Calculated properties

crystal & space group & system & functional & remark & result \\
\hline
Janus SnSSe & P3m1 & 2D sheet, number of layers: 1 & PBE+D3(BJ) & - & cleavage energy E$_{cl}$ 0.35 J/m² \\
Co$_{3}$Pt$_{2}$Cu$_{3}$ & P4mm & iridium-for-platinum substitution (IrPt) (next to 4 Co and 8 Cu), 12.5% Ir-doped & DFT-PBEsol & - & a 3.648 angstrom; lattice constant c 7.240 angstrom; ⟨d⟩ from the doped site to its 12 NNs 2.574 angstrom; relative change in volume per atom -0.170 % \\
HfMoC & Pnma & neutral missing hafnium atom (VHf), cell size N$_{atoms}$ = 24 & DFT-PBE & - & average outward displacement of the defect's nearest neighbors -0.022 angstrom; largest atomic shift in the host crystal 0.110 angstrom \\
TiSnS$_{4}$ & P3m1 & vanadium-for-tin substitution, site fraction 1/4 & PBE+D3(BJ) & doubtful & total spin magnetic moment of the cell 0.985 μB \\